Calculated properties

* rhombohedral barium titanium oxide: G₀W₀@r2SCAN complexity factor of the electrons by G0W0 2.6, electron mass by G0W0, in the lightest direction 1.44 mₑ, electron mass by G0W0, in the heaviest direction 2.05 mₑ, assured complexity factor of the electrons by G0W0 2.6, assured density-of-states mass of the electrons by G0W0 3.44 mₑ